First-principles data

zinc-blende SiGe (F-43m), Sb on Si's site next to a vacancy of Si, an ordered alloy, net spin 2 μB at charge -1 and 1 μB at charge -2 by r2SCAN meta-GGA (remark: the same atoms are lower as another defect; the spin is unsure; a lower electronic state was found; it has rearranged away from the named sites; such energies were too low in their lab check) => vertical emission energy for recombination of a conduction band electron with the defect in charge state -1 0.07 eV, E$_{abs}$ for hole photoemission to the valence band from q = -1 (vertical) 0.71 eV
gallium nitride (GaN), V$_{N}$-Fe$_{Ga}$ complex, M$_{tot}$ = 5 μ_B at q = +1, M$_{tot}$ = 4 μ_B at q = 0 by DD-r2SCAN (remark: such values missed their lab check) => vertical emission energy for recombination of a conduction band electron with the defect in charge state +1 1.30 eV, E$_{abs}$ for electron photoemission to the conduction band from q = 0 (vertical) 2.39 eV, vertical photoluminescence energy for hole capture at charge 0 1.30 eV, E$_{abs}$ for hole photoemission to the valence band from q = +1 (vertical) 2.39 eV
3C-SiC, Be$_{Si}$, M$_{tot}$ = 1 μ_B at q = -1, M$_{tot}$ = 0 μ_B at q = -2 by r2SCAN meta-GGA (remark: such energies were too low in their lab check) => vertical emission energy for recombination of a conduction band electron with the defect in charge state -1 0.18 eV, E$_{abs}$ for hole photoemission to the valence band from q = -1 (vertical) 1.55 eV
monoclinic ZrO2 (P21/c), Mg on Zr's site, net spin 1 μB at charge -1 and 0 μB at charge -2 by HISS (remark: one charge is never the lowest (negative U); the host also self-traps holes; such values missed their lab check) => vertical photoluminescence energy for hole capture at charge -2 0.13 eV, E$_{abs}$ for hole photoemission to the valence band from q = -1 (vertical) 3.21 eV